Simulation summary

Sr substituting for Ba (Sr_Ba) in Al4AuBa2Ga3 (P-4m2) (1 in 8) was studied in SevenNet-0 (machine-learned potential), where its substitution energy equals 0.08 eV.
Within PBEsol, Bi substituting for Zn in orthorhombic ZnSiN2 (Pna21) (1 in 8) is found to have a substitution energy of 5.21 eV.
Within r2SCAN+rVV10, P substituting for S (P_S) (site 4 of 4) in PbS2Zn (P3m1) (1 in 16) is found to have a substitution energy of 1.32 eV.
Br substituting for Se (next to 1 Hf and 2 Sn) in Hf2ZrSn2Se10 (P-1) (1 in 20) was studied in r2SCAN+D3(BJ), where its substitution energy equals -0.94 eV.
Ta substituting for Ti in TiFe4In (F-43m) (1 in 4) was studied in BEEF-vdW (remark: doubtful: it includes the strain energy of another functional's geometry), where its substitution energy equals 0.44 eV.
Ga substituting for Mg (Ga_Mg) (site 1 of 2) in ordered MgHf0.5Zr0.5N2 (P2/m) (1 in 8) was studied in r²SCAN, where its substitution energy equals 2.95 eV.
Within r²SCAN, vanadium substituting for Mo (next to 4 Mo and 4 Nb) in Mo4Nb2W (R3m) (1 in 16) is found to have a substitution energy of 0.02 eV.
Zn substituting for Ga (Zn_Ga) in CuGaHg2Se4 (I-4) (1 in 5) was studied in r²SCAN, where its substitution energy equals 0.39 eV.
Cd substituting for Ga (Cd_Ga) in GaLa2Te (Cmcm) (1 in 8) was studied in HSE06, where its substitution energy equals 0.93 eV.
Within r2SCAN+rVV10+SOC, Sb substituting for Te (Sb_Te) in ordered PbS0.5Se0.25Te0.25 (Pmm2) (1 in 4) (remark: doubtful: it includes the strain energy of another functional's geometry) is found to have a substitution energy of 1.04 eV.
Cl substituting for Te (Cl_Te) (site 3 of 3) in ordered HgS0.2Se0.2Te0.6 (Cm) (1 in 9) was studied in rMS-RPBEl (remark: doubtful: it includes the strain energy of another functional's geometry), where its substitution energy equals -0.15 eV.
Within PET-OMat-S (machine-learned potential), Ti substituting for Hf (Ti_Hf) in Al2CaCu4Hf (P-6m2) (1 in 4) is found to have a substitution energy of 0.27 eV.
Bi substituting for Sn (Bi_Sn) (site 1 of 2) in PbSn3Te4 (Cmmm) (1 in 12) was studied in mBEEF (remark: doubtful: it includes the strain energy of another functional's geometry), where its substitution energy equals 0.73 eV.
Within optB88-vdW, Ga substituting for B (Ga_B) (6-fold site) in B8Nb7Ru6 (P6/m) (1 in 16) (remark: doubtful: it includes the strain energy of another functional's geometry) is found to have a substitution energy of 1.25 eV.
Within PBEsol, Ge substituting for P in Cu3PS4 (I-42m) (1 in 4) is found to have a substitution energy of -0.30 eV.
Within LDA, Br substituting for Se (Br_Se) (3-fold site) in Sb3Se4 (R-3m) (1 in 16) (remark: doubtful: it includes the strain energy of another functional's geometry) is found to have a substitution energy of -0.23 eV.